DFT results

At the DFT-r2SCAN level, Cu2PtNiAl2 in P4mm (remark: without LO-TO splitting) shows a highest optical phonon frequency at Γ of 330 cm⁻¹. According to MS1, ordered Cs0.75Rb0.25Br in Cmmm has a V/N of 48.8 Å³/atom. According to DFT-r2SCAN, NbAg3Au in Cm has a ΔEf of 0.20 eV/atom. At the DFT-HSE06 level, SnMn2Te4 in Cmmm (remark: not the ground state) shows a theoretical band gap of 0.00 eV. At the DFT-PBEsol level, Zr6CSb in R-3 shows a bulk modulus B0 of 111 GPa. According to DFT-PBEsol, CaZrBi2 in R-3m has a ΔEf of -0.60 eV/atom. At the DFT-r2SCAN level, AlZr6Mg in P4/mmm shows a density of states within about 0.2 eV of the Fermi energy of 0.826 states/eV per atom. According to DFT-PBEsol, ordered PbS0.5Se0.25Te0.25 in R3m has an a-axis lattice constant of 4.303 angstrom, a lattice parameter c of 42.13 angstrom, a theoretical density of 8.109 g/cm3 and an average distance from each atom to its closest neighbor of 3.014 angstrom. According to HISS, MgZrIrMn in F-43m (remark: without LO-TO splitting) has a highest optical phonon frequency at Γ of 297 cm⁻¹. At the rMS-RPBEl level, ordered Mg0.25Cd0.75Se0.25Te0.75 in P3m1 shows a ΔEf of -0.59 eV/atom. At the DFT-r2SCAN level, PtLa4 in P2/m shows a density of states within about 0.2 eV of the Fermi energy of 1.258 states/eV per atom, a Hill-averaged shear modulus GH of 10.81 GPa, a polycrystalline Young's modulus (Hill) of 28.55 GPa, a Poisson's ratio (Voigt–Reuss–Hill average) of 0.320, an isotropic aggregate VP of 2.427 km s⁻¹ and a polycrystalline transverse sound velocity of 1.248 km s⁻¹. At the DFT-PBEsol level, CaPtAu2 in P4/mmm shows a bulk modulus B0 of 129 GPa. According to SOGGA, zincblende ZnSe in F-43m (+1.5% uniaxial strain along [001]) has a strain energy of 0.788 meV atom⁻¹ and a uniaxial stress (tension positive) of 0.746 GPa. According to DFT-PBEsol, ordered In0.6Ga0.4As0.2P0.8 in R3m has a C44 of 32.06 GPa, a Poisson's ratio (Voigt–Reuss–Hill average) of 0.277, an estimated Vickers hardness (empirical correlation) of 5.449 GPa, an isotropic aggregate VP of 4.951 km s⁻¹, a polycrystalline transverse sound velocity of 2.751 km s⁻¹ and a Debye temperature from elastic constants of 317.2 K. At the MACE-MPA-0 (machine-learned potential) level, Hg3ZnSe4 in R3m shows a V/N of 29.1 Å³/atom. At the DFT-PBEsol level, Al2SrSe4 in I422 (on the lattice of CaAl2Se4) shows a theoretical band gap of 2.67 eV. According to DFT-HSE06, Sc3Ni2Zn in P4/mmm has a V/N of 16.7 Å³/atom. According to PET-OMat-S (machine-learned potential), SnCoFeCr in F-43m (remark: without LO-TO splitting) has a highest optical phonon frequency at Γ of 232 cm⁻¹. At the DFT-PBEsol level, SrLi2Na2P2 in R-3m shows an electron effective mass of 0.39 mₑ. At the vdW-DF3-opt1 level, AlScCu2Se4 in I-42m shows a V/N of 22.5 Å³/atom. According to optPBE-vdW, Ir10ReMn in C2/m has a density of states within about 0.4 eV of the Fermi energy of 0.915 states/eV per atom, a spin polarization near EF of 15.49 % and a highest spin moment of any atom of 2.655 Bohr magnetons. According to BLYP, Mo2LuSi2 in I4/mmm has a density of states within about 0.2 eV of the Fermi energy of 0.834 states/eV per atom. According to DFT (LDA), PdSi2 in Fm-3m has a density of states within about 0.4 eV of the Fermi energy of 0.297 states/eV per atom. In experiments on unstrained CuSbS2 (Pnma), the band gap is 1.5 eV (approximate). At the DFT-r2SCAN level, chalcostibite CuSbS2 in Pnma (-0.8% biaxial strain in the (001) plane) shows a theoretical band gap of 1.05 eV. According to DFT-HSE06, Al3Ni2Co in P-3m1 has a V/N of 11.6 Å³/atom. According to DFT (LDA), GaInFeMn in Pmmm (-3% biaxial strain in the (010) plane) has a theoretical band gap of 0.00 eV. At the vdW-DF level, Ta2SrBa3Se9 in P-3m1 shows a V/N of 32.4 Å³/atom. According to DFT-r2SCAN, ordered Ba2Sb0.5P0.5 in Cmcm has a maximum zone-centre phonon frequency ω_max of the modelled cell of 174.8 cm⁻¹. At the rigid-ion Morse (force field) level, Sn2ZnMnO6 in R3 shows a lowest zone-center optical phonon frequency (negative if imaginary) of 132.6 cm⁻¹. At the r2SCAN+D3(BJ) level, WSTe in P-3m1 (+1.6% biaxial strain in the (0001) plane) shows an out-of-plane strain normal to (0001) of -0.652 %. Experimentally, RhTa (phase not stated) has a band gap of 0 eV (a metal, no gap). According to DFT-PBEsol, RhTa in Pmma has a theoretical band gap of 0.00 eV. At the SevenNet-l3i5 (machine-learned potential) level, Ti2N2O in C2/m shows a V/N of 11.0 Å³/atom.